DFT results

When Nd4PdO7 in P-1 is calculated with r2SCAN meta-GGA, the elastic modulus c45 is -5.8 GPa, the elastic modulus c46 is -7.2 GPa and the elastic modulus c56 is -2.0 GPa.